According to r2SCAN, a vacancy of O next to interstitial H in tetragonal SrTiO3 (I4/mcm) (charge +1, Cs but nearly C2v symmetry, local vibrational mode: the highest of 3) (remark: the perfect host has unstable modes in r2SCAN; the H fills the vacancy; rough, as the stretch pulls hard on its neighbours) has a harmonic frequency shift on replacing the defect's hydrogen with deuterium of -332.1 cm^-1 and a ratio of harmonic wavenumbers before and after replacing the H atom in the defect with deuterium of 1.354.
At the r2SCAN level, the (C<sub>i</sub>–Al<sub>C</sub>) defect complex in cubic diamond (carbon) (charge -2, Cs symmetry, local vibrational mode: the 5th highest of 5 found about its light atoms, mostly of atoms other than the defect's C) (remark: the defect has a further local mode, which wasn't calculated) shows a harmonic isotopic shift Δν relative to ¹²C on ¹³C labeling of the defect's C atom of -2.1 cm^-1.
According to r2SCAN, the (N<sub>i</sub>–N<sub>i</sub>) defect complex in aluminum nitride (charge -1, C1 symmetry, local vibrational mode: the highest of 3 found about its light atoms, mainly a stretch of N-N) (remark: the defect has a further local mode, which wasn't calculated) has a Δω<sub>harm</sub> (¹⁴N → ¹⁵N at both defect N sites) of -41.9 cm^-1.
According to r2SCAN, the (Vac<sub>P</sub>–Si<sub>In</sub>) defect complex in indium phosphide (charge 0, Cs symmetry, local vibrational mode: the 6th highest of 6, in a phonon gap) (remark: its lab check passed, but had no case like this) has a ²⁸Si→³⁰Si isotope shift of the harmonic frequency for the defect's Si atom of -1.8 cm^-1.